Simulation summary

TASK run on O vacancy with added H and OH near the interface of SiO2 on Si(001) (model 2), z = 0.8 Å into Si, with z = 0 at interface 1 (remark: one site in one model; shallow levels aren't counted; a lower structure may be missing) finished: charge state stable for all Fermi levels in the Si band gap = 0.00 e